r2SCAN shifted to the HSE06 gap gives Na₂SbB₃O₈ [P2₁/c] a n (λ = 589 nm, E at 4° to c) of 1.61, a refractive index for 589 nm light polarised parallel to the b-axis of 1.64 and a refractive index at 589 nm nearly normal to the bc plane of 1.67. r2SCAN+U shifted to the HSE06 gap predicts that NiOsF6 [R-3] has an ordinary refractive index at 589 nm of 1.72 and a refractive index nc at 589 nm of 1.75. r2SCAN+U shifted to the HSE06 gap gives K₂UB₂O₆ [R3̄m] an ordinary refractive index at 589 nm of 1.76 and a refractive index nc at 589 nm of 1.68. r2SCAN+rVV10 shifted to the HSE06 gap gives AuLaSrS₃ [P2₁/m] a refractive index at 589 nm approximately along c* of 2.73, a refractive index for 589 nm light polarised parallel to the b-axis of 2.74 and an index of refraction at 4° to the a-axis for a wavelength of 589 nm of 3.06.